Calculated properties

[Boltzmann equation in r2SCAN, with Mg's mass set to 65.4] wurtzite-stannite Cu2MgSiS4, temperature: 300, mass of: Mg, mass: 65.4: share of the lattice thermal conductivity that is tunnelling between modes at 300 K by the Boltzmann equation in r2SCAN, with one element's mass changed = 3.06 %, share of the heat-carrying phonons' scattering that is by four-phonon collisions at 300 K by the Boltzmann equation in r2SCAN, with one element's mass changed = 12.6 %, free path beyond which half of the heat is carried at 300 K by the Boltzmann equation in r2SCAN, with one element's mass changed = 130.9 nm, lattice thermal conductivity along a at 300 K by the Boltzmann equation in r2SCAN, with one element's mass changed = 5.40 W/(m K), lattice thermal conductivity along b at 300 K by the Boltzmann equation in r2SCAN, with one element's mass changed = 4.55 W/(m K), lattice thermal conductivity along c at 300 K by the Boltzmann equation in r2SCAN, with one element's mass changed = 5.20 W/(m K)
[r2SCAN meta-GGA] Sr3Os2O9 (R-3m): width of the clear window above the lowest plasmon = 0.00 eV, width of the hyperbolic range of photon energy = 0.00 eV, chroma C* = 20, lightness L* = 42, redness a* = -11, yellowness b* = -16
[r2SCAN+rVV10] (100) Sc2SiTe4 surface (C2/m): ionization potential = 5.0 eV
[r2SCAN meta-GGA] TaMo (Cmmm): shear modulus = 78 GPa, Young's modulus = 211 GPa
[r2SCAN meta-GGA] MnPd2As (Fm-3m), (211) surface: surface energy = 0.9 J/m²
[r2SCAN meta-GGA] (10-2) Pd5Se4 surface (P2_1/c): work function = 5.4 eV
[r2SCAN meta-GGA] (113) WMo surface (Cmmm): work function = 4.2 eV
[r2SCAN meta-GGA] (11-20) Ba3MgSi8 surface (R32): surface energy = 0.7 J/m²
[r2SCAN meta-GGA] Pd6GaAl (P4/mmm): net magnetic moment = 0.0 μB per atom
[r2SCAN meta-GGA] Ti3MoAl2 (P-3m1): phonon-limited resistivity at 300 K along the best direction in r2SCAN, with any correction for spin-orbit coupling = 57.32 μΩ cm
[r2SCAN meta-GGA] Pt8In2As (P4/mmm), (001) surface: work function = 5.3 eV
[r2SCAN+rVV10] SrPdSnSb (Cmcm): density = 6.92 g/cm³, energy above competing phases = 58 meV/atom, cohesive energy = 3.95 eV/atom, states at Fermi level = 0.45 per eV per atom
[r2SCAN meta-GGA] Zn2GaO2N (Cmc2_1), temperature: 300: lattice thermal conductivity in its best direction at 300 K by the Boltzmann equation in r2SCAN = 41.51 W/(m K), mean lattice thermal conductivity with one isotope of each element at 300 K by the Boltzmann equation in r2SCAN = 38.88 W/(m K), share of the heat-carrying phonons' scattering that is by four-phonon collisions at 300 K by the Boltzmann equation in r2SCAN = 8.6 %, free path beyond which half of the heat is carried at 300 K by the Boltzmann equation in r2SCAN = 169.4 nm, lattice thermal conductivity along a at 300 K by the Boltzmann equation in r2SCAN = 41.51 W/(m K), lattice thermal conductivity along b at 300 K by the Boltzmann equation in r2SCAN = 26.55 W/(m K)
[Boltzmann equation in r2SCAN+rVV10] In5SnAs3Te (P1): share of the lattice thermal conductivity that is tunnelling between modes in r2SCAN with dispersion forces at 300 K = 1.31 %, mean width of the phonons, as a share of their frequency, in r2SCAN with dispersion forces at 300 K = 1.1 %
[DFT (PBEsol)] corundum-type Rh2O3: volume = 10 Å³ per atom
[r2SCAN meta-GGA] (001) Zn4TeSe3 surface (I-42m): surface energy = 0.5 J/m²